Within PET-OMat-S (machine-learned potential), orthorhombic TiCrSn2O8 [Immm, #71] (remark: doubtful: the cell and its end members may not have kept one structure) is found to have a CrSnO4–TiSnO4 mixing energy (Cmmm endmembers as reference) of 11.44 meV per atom.